One Cl2 molecule in SiO₂ glass (in the ring of 8 Si and 8 O forming one cell's limiting constriction, whose centre lies 2.08 Å from the nearest atom of the undistorted network, shortest contact 2.78 Å for Cl···O) was studied in PBE0-D3(BJ) on r²SCAN+rVV10 geometries (remark: not checked against measurements; a learned potential made the glass), where its barrier to permeation (highest point of the easiest path through the glass, relative to the free gas) equals 1.27 eV and its barrier to diffusion (highest point of the easiest path through the glass, relative to the lowest site) equals 1.64 eV.
One Xe atom in carbon-doped oxide (SiCOH) with one CH3 for every three Si (amorphous Si₃₀C₁₀O₅₅H₃₀ model) (at the migration bottleneck of one glass model, centred 1.43 Å from the nearest atom before gas insertion, tightest contact 2.93 Å from guest Xe to host H) was studied in rev-vdW-DF2 on r²SCAN+rVV10 geometries (remark: not checked against measurements; the glass is a bond-switching model; the top is approximate, as no saddle converged), where its barrier to permeation (highest point of the easiest path through the glass, relative to the free gas) equals 0.24 eV and its barrier to diffusion (highest point of the easiest path through the glass, relative to the lowest site) equals 0.46 eV.
Within r²SCAN+rVV10, one H2O molecule in a-SiOₓ (x = 1.5, Si₄₄O₆₆ model) (in the ring of 8 Si and 6 O forming one cell's limiting constriction, whose centre lies 2.11 Å from the nearest atom of the undistorted network, shortest contact 1.64 Å for H···O) (remark: not checked against measurements; the glass is a bond-switching model) is found to have a barrier to permeation (highest point of the easiest path through the glass, relative to the free gas) of 0.45 eV, a barrier to diffusion (highest point of the easiest path through the glass, relative to the lowest site) of 1.10 eV and a zero-point correction to the barrier to permeation of 0.12 eV.
One CH4 molecule in amorphous Si₃₆O₇₅H₆ cell representing SiO₂ with one OH per six silicon atoms (in the ring of 12 Si and 12 O forming one cell's limiting constriction, whose centre lies 2.35 Å from the nearest atom of the undistorted network, shortest contact 2.11 Å for H···O) was studied in r²SCAN+rVV10 (remark: not checked against measurements; the glass is a bond-switching model), where its barrier to permeation (highest point of the easiest path through the glass, relative to the free gas) equals 0.62 eV, its barrier to diffusion (highest point of the easiest path through the glass, relative to the lowest site) equals 1.00 eV and its zero-point correction to the barrier to permeation equals 0.10 eV.